First-principles data

With r2SCAN, we obtain for a neutral Ga vacancy in CuGaCl4 [P-42c] (Ga-rich) a formation energy before relaxation of 5.74 eV.
Calculations on P-3m1 CaMg2Bi2(0001) on R-3m CuAlO2(01-12) with r²SCAN+rVV10 with HSE06 band edges (remark: this method missed its lab check) yield an electron barrier from CuAlO$_{2}$ into CaMg$_{2}$Bi$_{2}$ of -0.14 eV.
Calculations on the point defect Pb$_{Bi}$ in tetragonal BiCuOSe [P4/nmm, no. 129] (growth conditions most conducive to defect formation) with r²SCAN with HSE06 band edges yield a defect formation energy at mid-gap of -0.04 eV.
With r2SCAN, we obtain for tetragonal In$_{14}$SnBi [P4/mmm, no. 123] an energy above the hull (EAH) of 54 meV atom⁻¹.
Calculations on a Ti$_{0.9}$Sr$_{0.1}$O$_{1.9}$/GaN stack with r²SCAN with hybrid band edges (remark: a learned potential made the glass; this method missed its lab check) yield a valence band offset (hole barrier) of 0.973 eV.
Calculations on trigonal Ba$_{6}$RuAg [P$\bar{3}$1c, no. 163] with r2SCAN yield an absolute value of the nuclear quadrupole coupling constant of ruthenium of 1.44 MHz, a highest Ru NQR frequency of 0.431 MHz, a zz component of the Ag electric-field-gradient tensor in its principal axis system of -0.10 ×10²¹ V/m² and an EFG asymmetry parameter η at the Ag site of 0.00.
With r2SCAN, we obtain for tetragonal Fe$_{5}$Al$_{4}$Si [P4/mmm, no. 123] an energy above the hull (EAH) of 28 meV atom⁻¹, a total density of states (TDOS) at E$_{F}$ of 0.39 per eV per atom, a bare Sommerfeld coefficient of 9.2 mJ/(mol K²) and a D$_{calc}$ of 5.71 g/cc.
Calculations on tetragonal Cs$_{3}$AuF$_{6}$ [P4/mnc, no. 128] with r2SCAN yield a zz component of the Au electric-field-gradient tensor in its principal axis system of -29.0 ×10²¹ V/m², an EFG asymmetry parameter η at the Au site of 0.00, an absolute value of the nuclear quadrupole coupling constant of gold of 383 MHz and a highest Au NQR frequency of 192 MHz.
Calculations on trigonal BaSr$_{2}$Sb$_{2}$ [P$\bar{3}$m1, no. 164] with r²SCAN+SOC (remark: The undoped crystal's own electrons and holes change the coefficient by 10 μV/K or more up to 10¹⁸ per cm³ at 900 K, and the second set's often at heavier doping and lower temperature too. Those values hang on the gap, and on giving electrons and holes the same relaxation time. r2SCAN usually makes a gap too narrow. HSE06 gives these bands a gap of 1.58 eV) yield an a-axis electrical conductivity per relaxation time σ/τ of the undoped material at 600 K of 1.2e-05 ×10¹⁸ per Ω m s and a conductivity-to-relaxation-time ratio (undoped, c direction, 600 K) of 1.9e-05 ×10¹⁸ per Ω m s.
With HSE06+SOC, we obtain for holes in Ruddlesden-Popper Ba2SnO4 [I4/mmm] a S (300 K, doping 1e+18 cm⁻³) of 711 μV/K, a S (300 K, doping 1e+19 cm⁻³) of 513 μV/K, a S (300 K, doping 1e+20 cm⁻³) of 318 μV/K and a S (300 K, doping 1e+21 cm⁻³) of 144 μV/K.
Calculations on orthorhombic CoIrPd [Pmmn, no. 59] with r2SCAN yield a zz component of the Ir electric-field-gradient tensor in its principal axis system of 5.84 ×10²¹ V/m² and an EFG asymmetry parameter η at the Ir site of 0.01.
Calculations on MnFe4Si3 [Amm2] with r²SCAN+SOC yield a magnetocrystalline anisotropy constant of 0.046 MJ/m³ and an E$_{MCA}$ of 0.0053 meV per magnetic atom.
With G0W0@HSE06, we obtain for monoclinic Ba$_{2}$V$_{4}$Te$_{3}$O$_{18}$ [C2/c, no. 15] (r2SCAN-optimized structure) a calculated bandgap of 5.04 eV.
Calculations on the 197Au Mössbauer resonance in monoclinic NiAuZn$_{6}$ [C2/m, no. 12] with r2SCAN yield a Mössbauer quadrupole splitting of gold of 0.92 mm/s, a zz component of the Au electric-field-gradient tensor in its principal axis system of 7.78 ×10²¹ V/m² and an EFG asymmetry parameter η at the Au site of 0.86.
With r²SCAN+SOC, we obtain for free holes in wurtz-stannite Cu$_{2}$HgSiSe$_{4}$ (remark: The undoped crystal's own electrons and holes change the coefficient by 10 μV/K or more up to 10¹⁹ per cm³ at 600 K and up to 10²⁰ at 900 K, and the second set's often at heavier doping and lower temperature too. Those values, of which some even have their sign reversed, hang on the gap, and on giving electrons and holes the same relaxation time. r2SCAN usually makes a gap too narrow. HSE06 gives these bands a gap of 1.00 eV) a S (900 K, doping 1e+19 cm⁻³) of 4 μV/K.
Calculations on tetragonal Cu₆FeTiSe₈ [P-42m] with r²SCAN+SOC yield a magnetocrystalline anisotropy constant of 0.19 MJ/m³ and an E$_{MCA}$ of 0.42 meV per magnetic atom.